## CmTlPb2Po4 (I-4m2, No. 119)
r²SCAN results
computed Eg^dir: 0.26 eV

## barium scandium oxide (Ba3Sc4O9) (R-3m, No. 166)
r²SCAN results
ΔEf: -3.53 eV atom⁻¹